Computed values

Within r2SCAN meta-GGA, tetragonal Ga₃Co₂Fe (P4/mmm, tetragonal) (+3% biaxial strain in the (001) plane) is found to have a total magnetic moment per atom of 0.47 μB/atom.
Within r2SCAN meta-GGA, hexagonal SnNi₇ (P6̄m2, hexagonal) (-3.6% biaxial strain in the (0001) plane, other dimensions held) is found to have a total magnetic moment per atom of 0.38 μB/atom.